First-principles data

When a supported Co2 cluster on the bare (10-10) facet of ZnO in the wurtzite (B4) structure (lowest in energy among the flat-lying isomers) is calculated with r2SCAN+rVV10, the d_min(Co-Co) in the cluster is 2.10 angstrom, the shortest bond length to surface O is 1.88 angstrom, the Bader net charge on the supported cluster (positive = electron-deficient) is 0.56 e, the Σm_Hirshfeld over the cluster atoms (spin only) is 4.2 Bohr magnetons and the metal–support adhesion energy of the whole cluster, with the free cluster held in its adsorbed shape (positive if bound) is 3.80 eV.
When a 3-atom Co cluster on α-cristobalite SiO2(101) with 4.9 Cl per nm² (lowest flat-lying form) is calculated with r2SCAN+rVV10 (remark: the flat form may be barely stable, or a saddle), the d_min(Co-Co) in the cluster is 2.22 angstrom, the shortest bond length to surface Cl is 2.31 angstrom, the Bader net charge on the supported cluster (positive = electron-deficient) is 0.15 e, the Σm_Hirshfeld over the cluster atoms (spin only) is 5.1 Bohr magnetons and the metal–support adhesion energy of the whole cluster, with the free cluster held in its adsorbed shape (positive if bound) is 0.76 eV.
We ran r2SCAN+rVV10 on a supported 3-atom Co cluster on hydroxylated m-HfO2(-111) bearing 2.3 terminal and 2.3 bridging OH groups per square nanometre (energetically preferred 3D or upright adsorption geometry) and found that its d_min(Co-Co) in the cluster is 2.20 angstrom, its shortest bond length to surface O is 1.88 angstrom, its Bader net charge on the supported cluster (positive = electron-deficient) is 0.25 e, its Σm_Hirshfeld over the cluster atoms (spin only) is 5.4 Bohr magnetons and its metal–support adhesion energy of the whole cluster, with the free cluster held in its adsorbed shape (positive if bound) is 3.56 eV.
We ran r2SCAN+rVV10 on a 5-atom Co cluster on bare hexagonal La2O3(0001) (lowest in energy among the flat-lying isomers) and found that its d_min(Co-Co) in the cluster is 2.24 angstrom, its shortest bond length to surface O is 1.86 angstrom, its Bader net charge on the supported cluster (positive = electron-deficient) is 0.30 e, its Σm_Hirshfeld over the cluster atoms (spin only) is 9.3 Bohr magnetons and its metal–support adhesion energy of the whole cluster, with the free cluster held in its adsorbed shape (positive if bound) is 5.87 eV.